Simulation summary

Formula; Symmetry; System; Method; Remark; Result
tetragonal BeCdSn2As4; #121; -; r2SCAN+rVV10; -; ΔEf -0.21 eV/atom
rhombohedral NdGaTe2; #166; -; r2SCAN; -; ΔEf -1.08 eV/atom
monoclinic Tl3GdI6; #5; -; r2SCAN; -; "calculated density 5.28 g/cm³; energy relative to competing phases 4 meV per atom; cohesive energy per atom 2.88 eV/atom"
orthorhombic YRe2SiC; #63; (112) face; r2SCAN+rVV10; -; surface energy 2.24 J/m²
cubic LiIrZn2; #225; -; r2SCAN; -; "modulus of elasticity in shear 46 GPa; modulus of elasticity in tension 123 GPa"
hexagonal Zr2Mo3Co; #194; -; r2SCAN; -; net magnetization 0.00 μB/atom
ScZr2N3; C2/m; -; r2SCAN; -; cell volume per atom 11.8 Å³/atom
SmIO5; C2/c; -; HSE06; 4f levels left out; calculated E_gap 3.21 eV
orthorhombic Ti3GaC; #63; (010) face; PBEsol; -; surface energy 2.19 J/m²
orthorhombic Sr3Hf2O7; #68; (100) face; the study of adsorption in HSE06+D4 (starting from r2SCAN's structures); -; E_ads(F) from HSE06+D4 0.253 eV
triclinic Fe11Ti5O24; #1; -; r2SCAN; -; "calculated density 5.02 g/cm³; energy relative to competing phases 26 meV per atom; cohesive energy per atom 5.80 eV/atom"
hexagonal CaIn2As2; #194; -; r2SCAN; -; cell volume per atom 26.8 Å³/atom
FeB-type TiSi; Pnma; element: Ti, temperature: 1200, vacancies: 2; PET-MAD, by classical dynamics; an upper limit; log10 of the Ti tracer diffusion coefficient (or its upper bound) at 1200 K with 2% Ti vacancies, from MD with a universal interatomic potential -8.38 cm²/s
monoclinic Ti5MoN6; #12; compare: mixture; LDA against the same mixture relaxed again; -; ΔE_LDA vs. competing-phase mixture 25 meV per atom
CrO(PO4); P4/n; -; r2SCAN+U+rVV10; -; "modulus of elasticity in shear 47 GPa; modulus of elasticity in tension 110 GPa"
monoclinic LaMnGe2; #11; -; r2SCAN; -; "calculated density 6.57 g/cm³; energy relative to competing phases 66 meV per atom; cohesive energy per atom 4.36 eV/atom; N(EF) 0.53 per eV per atom"
orthorhombic bismuth tantalate; -; nitrogen in an interstitial position; the study of a defect (r2SCAN, against HSE06's band edges); -; "formation energy of the defect with the Fermi level at mid-gap, under growth conditions that favour it 4.67 eV; formation energy of the interstitial with the Fermi level at midgap, referenced to the pure element 3.64 eV"
Ti7Co16PbGe8; Fm-3m; -; r2SCAN; -; ΔEf -0.35 eV/atom
orthorhombic NaV8O14; #26; -; r2SCAN; -; "calculated density 4.62 g/cm³; energy relative to competing phases 168 meV per atom; cohesive energy per atom 5.87 eV/atom; N(EF) 0.15 per eV per atom"
tetragonal HfZrC2; #123; (110) face; r2SCAN; on (110), next to C and Hf; "dissociation barrier of adsorbed H2 (r2SCAN) 0.58 eV; dissociative adsorption barrier of gas-phase H2 (r2SCAN) 0.45 eV; H2 dissociation TS energy (r2SCAN) 0.45 eV"
monoclinic Ca3Zn2Ga; #15; -; r2SCAN; -; average vacancy-set energy 1.19 eV
tetragonal Ba8Ta7ReO16N8; #99; -; r2SCAN; -; cell volume per atom 14.1 Å³/atom
orthorhombic La2SnS5; #55; -; PBEsol; -; "modulus of elasticity in shear 40 GPa; modulus of elasticity in tension 104 GPa"
rhombohedral Hf3ZrN4; #166; -; r2SCAN; -; cell volume per atom 11.7 Å³/atom